Calculated properties

Si-rich a-SiN:H with 13 at.% H (Si52N56H16 model), reaction Si-N + NH3 → Si-NH2 + H-N of one molecule with one Si-N bond, transition-state structure, one representative bond of initial length 1.75 Å between the attacked Si (bound to 4 N) and the departing N (bound to 3 Si, at 118° and 127° to the bond) by r²SCAN+rVV10 (remark: the glass is a bond-switching model; the attacked bond doesn't fully break; a higher saddle may lie on the way) -> Bader charge of the attacked Si 3.05 e, Bader charge of the leaving N -2.12 e, Bader charge of the molecule's N -1.46 e, Bader charge of the transferred H 0.50 e
a-SiCN:H (39 at.% H, Si36N22C28H54), reaction Si-N + HBr → Si-Br + H-N of one molecule with one Si-N bond, at one 1.76 Å bond picked for a low transition state, with the attacked Si bonded to 1 H, 1 N and 2 C, and the leaving N to 3 Si at angles of 112° and 128° to the bond, with the molecule beside it, before it reacts by r²SCAN+rVV10 (remark: the glass is a bond-switching model; the molecule is no longer intact at the start) -> Bader charge of the attacked Si 2.78 e, Bader charge of the leaving N -2.09 e, Bader charge of the molecule's Br -0.72 e, Bader charge of the transferred H 0.48 e
SiO2 with an amorphous structure, reaction Si-O + CH3OH → Si-OCH3 + H-O of one molecule with one Si-O bond, pre-reaction complex at a representative 1.61 Å Si–O bond, attacked Si coordinated by 4 O, leaving O by 2 Si at 158° to that bond by r²SCAN+rVV10 (remark: a learned potential made the glass) -> Bader charge of the attacked Si 3.27 e, Bader charge of the leaving O -1.64 e, Bader charge of the molecule's O -1.19 e, Bader charge of the transferred H 0.63 e
porous organosilicate glass (SiCOH) with two methyl groups to three Si (modelled as Si27C18O45H54), reaction Si-O + HBr → Si-Br + H-O of one molecule with one Si-O bond, at one 1.63 Å bond picked for a low product, with the attacked Si bonded to 3 O and 1 C, and the leaving O to 2 Si at an angle of 151° to the bond, at the transition state by r²SCAN+rVV10 (remark: the glass is a bond-switching model) -> Bader charge of the attacked Si 2.99 e, Bader charge of the leaving O -1.51 e, Bader charge of the molecule's Br -0.68 e, Bader charge of the transferred H 0.64 e